r2SCAN gives an O atom (bonded to 2 Ga and 2 Zn; 3.00 Å from the defect) at an O vacancy holding one H (charge +1; as H on metal; the missing O was bonded to 1 In and 3 Ga; nearest metals Ga at 2.0 Å, Ga at 2.3 Å, Ga at 2.4 Å, In at 2.5 Å and Ga at 3.7 Å) in non-crystalline InGaZnO4 (remark: such values missed their lab check; a learned potential made the glass) a ¹⁷O NMR quadrupolar coupling parameter C_Q of -4.47 MHz and an asymmetry ηQ of the quadrupole coupling tensor of 0.47.
r2SCAN + T-matrix and Boltzmann transport gives Cu on Al's site in α-Al2O3 (R-3c) (charge -2, Cu relaxed off the site, no free-carrier scattering, 1e20 defects/cm³) (remark: this method missed its lab check on dopants that give free carriers; the defect's scattering is probably a little low; may not be converged in the phonon mesh) a lattice thermal conductivity perpendicular to the c axis at 300 K of 28.0 W/(m·K) and a lattice thermal conductivity along the c axis at 300 K of 29.2 W/(m·K).
HSE06-D3(BJ)//r2SCAN+rVV10 with a CCSD(T) cluster correction gives the etch step (*O)SiF3 + HF(g) + HF(g) → *OH + HF(g) + SiF4(g) (HF breaking the last Si-O back bond, with a second HF as the proton's relay; once the site has reacted with 1 HF) on α-quartz SiO2(0001) slab terminated with 9.7 fluorine atoms per nm² (1.44 nm² cell) (remark: not checked against measurements; a lower adsorbed state, with the proton already passed, may exist) a combined adsorption energy E_ads of both molecules in the pre-reaction complex (negative if favourable) of -0.51 eV.
ωB97X-D3(BJ) predicts that the transition state of the gas-phase reaction WF6 + Si(OH)2(OSiH3)2 → W(OSi(OH)(OSiH3)2)F5 + HF (singlet path; second reactant: a molecular model of a geminal silanol; surface modeled: silica) has a magnitude of the imaginary wavenumber of 391 cm⁻¹ and a Σq_Hirshfeld (atoms of reactant 1) of -0.03 e.
optB88-vdW//rev-vdW-DF2 gives the dissociation of adsorbed CH3CCHCCH into adsorbed CH2CCHCCH and H on Mo(321) (remark: not checked against measurements) a surface reaction energy ΔE, each adsorbate in its own cell of -0.18 eV.
LC-ωPBE-D3(BJ)/SMD//B3LYP-D4 gives the reaction of the OH⁻ anion with WO2(OH)–OWO2OH (model compound for WO3) that cleaves the W–O linkage in water (6 further explicit waters, etchant at 1 mol/L, hydrolysis) (remark: this method missed its lab check; includes the metal's uptake of water; the metal may hold too few waters; forms with a further bridge, which can be much lower, were left out) a reactant-complex free energy at 25 °C, referenced to the free reactants of -101.8 kJ mol⁻¹, a ΔG‡ (W–O cleavage, 25 °C, vs. separated reactants) of -84.6 kJ mol⁻¹ and a ΔG(separated reactants → product complex) at 25 °C of -91.5 kJ mol⁻¹.
r2SCAN predicts that an extra Cl atom in amorphous TaN (mean over cells, without zero-point energy) (remark: not checked against measurements; an unconverged hop may be higher; the glass itself settled at a saddle, which makes this unsure; leaves out a cell with no converged saddle; for H in metallic glasses such barriers are mostly above the measured ones; a learned potential made the glass) has an Ea for permeation from Cl2(g) per atom of 3.97 eV.
r2SCAN+rVV10 predicts that Hf0.5Zr0.5O2 (Pca2₁) doped with Ge at 6.25% of the cation sublattice ((111) film at -2% biaxial strain, one quasi-random Hf15Zr15Ge2O64 cell) has an ECN of Ge of 5.4, a mean bond length at Ge sites of 1.900 Å, an ECN of Hf of 6.5, a mean bond length at Hf sites of 2.108 Å, an ECN of Zr of 6.6 and a mean bond length at Zr sites of 2.124 Å.
PBEsol gives Bi_2 on H-terminated Si(100)-(2×1), one H per dimer atom (lowest form found, unreacted with the surface) (remark: the same calculation in r2SCAN+rVV10 missed its lab check; rests on an intact structure that is metastable against reacting with the surface) an average adatom–adatom binding energy per atom of the cluster, isolated-adatom reference (positive = attractive) of 1.23 eV and a dissociation energy for loss of one atom as an isolated adatom of 2.45 eV.
r2SCAN gives S_Ru at the Σ5 (210)[001] STGB of CsCl-type RuAl (substituting on the most compressed Ru site, one solute atom per 1.19 nm²) (remark: not checked against measurements) a segregation energy E_seg (zero: solute substituting in bulk RuAl, negative: bound) of -0.14 eV.
scalar-relativistic MP2 gives an isolated neutral Fe–Os atom pair (lowest electronic state found, relative to the separate atoms) (remark: not checked against measurements) an interatomic potential at 0.3 Å of 10790.7 eV and an interatomic potential at 0.35 Å of 7142.0 eV.
rev-vdW-DF2//r2SCAN+rVV10 predicts that the reaction [C6H6N]* + MoO2Cl2 → Cl* + [C6H6N]MoO2Cl at a full inhibitor layer of aniline (bound by aniline + OH* → C6H6N* + H2O; 4.2 per nm²), less one molecule per cell, on amorphous HfO2 with 6.7 OH per nm² (1.19 nm² cell) (remark: not checked against measurements; in the adsorbed product the ligand only bridges to the surface; one patch of a glass that a learned potential made) has an adsorbed-product state energy with respect to the isolated reactants of -0.15 eV.